The V_{W}[0] defect (next to 8 W) in NbW4Mo [P3m1] (cell size N_atoms = 36) was studied in DFT-r2SCAN, where its average outward displacement of the defect's nearest neighbors equals -0.021 Å and its maximum change in position of a host atom equals 0.036 Å.
A (110) film of NbPt2 (about 10 Å thick, with Ta for the outermost Nb) was studied in DFT (LDA), where its WF equals 4.94 eV.
Cr3Al4 [I4/mmm] was studied in PET-OMat-S (machine-learned potential), where its second-order elastic constant C44 equals 126.5 GPa, its polycrystalline Poisson's ratio ν (Hill average) equals 0.252, its longitudinal sound speed in the polycrystalline material equals 7.347 km s⁻¹, its aggregate shear-wave velocity VS equals 4.229 km s⁻¹ and its Debye temperature from elastic wave velocities equals 586.1 K.
The (110) face of HfZr4C5 [I4/mmm] (d_slab = 7.0 Å) was studied in DFT-PBEsol, where its near-Fermi-level density of states (DOS, window half-width ≈ 0.2 eV) equals 0.193 states/eV per atom.